Simulation summary

When ordered Rb0.5K0.5Cl2 (#2) is calculated with HSE06 hybrid DFT (remark: doubtful: it includes the strain energy of another functional's geometry), the ΔH_mix relative to KCl2 (C2/m) and RbCl2 (C2/m) is 3.982 meV per atom. When ordered Rb0.75K0.25Cl2 (#1) is calculated with DFT (PBEsol), the ΔH_mix relative to KCl2 (C2/m) and RbCl2 (C2/m) is 2.295 meV per atom.